Calculated properties

tetragonal Ba2Fe2OSe2Br2 (I4/mmm, no. 139) by DFT (PBEsol) (remark: without LO-TO splitting) -> highest Γ-point phonon frequency 251 cm-1
monoclinic K7In5Sb4O16 (P2, no. 3) by r2SCANh -> calculated E_g (direct) 1.213 eV
monoclinic Nb4S6TeSe (Pm, no. 6) by HSE06+D3(BJ) -> calculated band gap 0.0 eV
monoclinic PdGeS2Se (C2/m, no. 12) by hybrid DFT (HSE06) -> calculated band gap 2.0 eV
tetragonal BeCd3S4 (I-42m, no. 121) by DFT (PBEsol) -> elastic stiffness constant C13 59.67 GPa, elastic stiffness constant C33 88.22 GPa, elastic stiffness constant C44 33.95 GPa, Poisson's ratio ν_H in the Hill approximation 0.341, longitudinal wave velocity of the polycrystalline aggregate 4.735 km s⁻¹, v_t (polycrystal) 2.324 km s⁻¹
C2Cl4N3P (Cmcm), +1.5% biaxial strain in the (010) plane, other dimensions held by DFT (LDA) -> calculated E_g (direct) 3.456 eV
hexagonal AuNiSn (P-62m, no. 189) by DFT (r2SCAN) -> average DOS within approximately ±0.2 eV of the Fermi level 0.553 states/eV per atom
tetragonal Ir2CuZn5 (I4/mmm, no. 139) by WC -> average DOS within approximately ±0.2 eV of the Fermi level 0.385 states/eV per atom
monoclinic CdMnSe2 (Cm, no. 8), biaxially strained by +0.8% in the (001) plane by mBJ -> effective mass of electrons 0.26 m_0
monoclinic Cs2Cu2HfSe4 (C2, no. 5) by DFT (r2SCAN) -> calculated band gap 0.2 eV
SrIr3Al2 (P6/mmm) by RPA@r2SCAN -> enthalpy of formation -0.6 eV atom⁻¹
NiAuAl4 (P3m1) by MS-B86bl -> enthalpy of formation -0.2 eV atom⁻¹